Calculations on a Br atom (bonded to 3 Cu of the surface) of reacted BrF3 (split into Br (on Cu) and 3 × F (on Cu)) on clean Cu(111) (coverage 1.14 per nm²) with r²SCAN on r²SCAN+rVV10 geometries (remark: other products may be lower) yield a ground-state QTAIM charge of Br of -0.40 e, a Bader charge of Br with the core hole (hole charge included) of 0.05 e and a ΔN_Bader of the adsorbate (core-hole state minus ground state, overestimates charge transfer) of 0.58.
Calculations on a Br atom (bonded to Ge of the surface) of reacted HBr (split into Br (on Ge) and H (on Ge)) on bare Ge(100), with buckled dimers (p(2×2)) (coverage 0.78 per nm²) with r²SCAN on r²SCAN+rVV10 geometries (remark: other products may be lower) yield a ground-state QTAIM charge of Br of -0.48 e, a Bader charge of Br with the core hole (hole charge included) of 0.13 e and a ΔN_Bader of the adsorbate (core-hole state minus ground state, overestimates charge transfer) of 0.39.
With r²SCAN on r²SCAN+rVV10 geometries, we obtain for a Br atom (bonded to Al; one of 3 alike) of gaseous aluminium tribromide (AlBr3) (isolated molecule) a ground-state QTAIM charge of Br of -0.75 e and a Bader charge of Br with the core hole (hole charge included) of 0.06 e.
With r²SCAN on r²SCAN+rVV10 geometries, we obtain for a Br atom (in Br3Hf; bonded to Hf, and to Hf of the surface; Br-Hf 2.75 Å, Br-surface Hf 2.88 Å) of the adsorbed product of the step O-H* + HfBr4 → O-HfBr3* + HBr on hydroxylated (-111) face of monoclinic-phase HfO2 bearing 2.3 terminal and 2.3 bridging OH groups per square nanometer (coverage 0.76 per nm²) (remark: the product may have lower forms) a ground-state QTAIM charge of Br of -0.66 e, a Bader charge of Br with the core hole (hole charge included) of 0.06 e and a ΔN_Bader of the adsorbate (core-hole state minus ground state, overestimates charge transfer) of 0.22.
Calculations on a Br atom (no bond to the surface; accepting 3 H bonds from N) of reacted HBr (split into Br (with no bond to the surface) and H (on N)) on amorphous Si3N4 with 4.3 NH2 and 4.3 NH per nm² (coverage 0.86 per nm²) with r²SCAN on r²SCAN+rVV10 geometries (remark: one small patch, and a learned potential made the glass; the surface is metastable, as it has a lower form; other products may be lower) yield a ground-state QTAIM charge of Br of -0.78 e, a Bader charge of Br with the core hole (hole charge included) of 0.04 e and a ΔN_Bader of the adsorbate (core-hole state minus ground state, overestimates charge transfer) of 0.18.
Calculations on a Br atom (bonded to Si; Br-Si 2.21 Å; one of 2 alike) of intact adsorbed SiBr4 on amorphous Al2O3 surface with OH at an areal density of 7.2 nm⁻² (coverage 0.90 per nm²) with r²SCAN on r²SCAN+rVV10 geometries (remark: one small patch, and a learned potential made the glass; the surface is metastable, as it has a lower form; at best metastable, as a reacted form is lower) yield a ground-state QTAIM charge of Br of -0.64 e, a Bader charge of Br with the core hole (hole charge included) of 0.07 e, a ΔN_Bader of the adsorbate (core-hole state minus ground state, overestimates charge transfer) of 0.10 and a spread of initial-state Br 3d5/2 binding-energy shifts over like sites (maximum minus minimum) of 0.19 eV.
Calculations on interstitial Br diffusion in Rh (Fm-3m, no. 225) (at the highest saddle for diffusion in three dimensions, Br next to 6 Rh, host Rh displaced off the lattice sites) with r²SCAN yield a net Bader charge of bromine of -0.03 e and a Bader atomic volume of bromine of 13.1 Å^3.
Calculations on substitutional Br solute on the Se site at a coherent (111) twin boundary in ZnSe (F-43m, no. 216) (a rotation twin, charge +1) with r²SCAN yield a net atomic charge of Br from Bader analysis, site nearest the fault plane of -0.59 e, a nearest-neighbor distance of Br on the site nearest the fault plane of 2.697 angstrom, a Bader charge of Br far from the fault of -0.59 e and a shortest bond length of Br in the bulk-like region away from the fault of 2.696 angstrom.
With r²SCAN on r²SCAN+rVV10 geometries, we obtain for a Br atom (bonded to Si and Co of the surface; one of 2 alike) of reacted Br2 (split into 2 × Br (on Co and Si)) on adsorbate-free (111) surface of CoSi2 with Si/Co/Si as its top three atomic layers (coverage 0.91 per nm²) (remark: other products may be lower) a ground-state QTAIM charge of Br of -0.53 e, a Bader charge of Br with the core hole (hole charge included) of -0.02 e and a ΔN_Bader of the adsorbate (core-hole state minus ground state, overestimates charge transfer) of 0.52.
Calculations on a Br atom (in Br3Si; bonded to Si; one of 3 alike) of reacted SiBr4 (split into Br3Si (on Si) and Br (on Si)) on bare (100)-oriented silicon surface with asymmetric dimers in a primitive (2×2) pattern (coverage 0.85 per nm²) with r²SCAN on r²SCAN+rVV10 geometries (remark: other products may be lower) yield a ground-state QTAIM charge of Br of -0.65 e, a Bader charge of Br with the core hole (hole charge included) of 0.05 e, a ΔN_Bader of the adsorbate (core-hole state minus ground state, overestimates charge transfer) of 0.31 and a spread of initial-state Br 3d5/2 binding-energy shifts over like sites (maximum minus minimum) of 0.10 eV.